Compound	Case	Method	Remark	Segregation energy at the most stable site, relative to the most stable site in bulk Cu (negative = bound) [eV]
Mo at the Σ = 9 (221)[1-10] symmetric tilt grain boundary in fcc Cu	1.3 solute atoms per nm²	DFT (PBEsol)	the same calculation in r2SCAN missed its lab check	-0.20